Computed values

We ran DFT (LDA) on a sheet of HgGaSe2 (remark: doubtful) and found that its work function is 5.9 eV.

When a 2D sheet of Zr3Se4Te2 is calculated with rev-vdW-DF2 (remark: doubtful), the work function is 5.4 eV.

When a 2D sheet of TiZrPTe2 (uniaxial ΔL/L0 = +2.4% along the in-plane direction orthogonal to a shortest lattice vector) is calculated with rSCAN, the work function is 5.2 eV.

We ran DFT (PBEsol) on a 2D sheet of VSn2S6 (biaxial in-plane strain ε = +1%) (remark: doubtful) and found that its work function is 5.9 eV.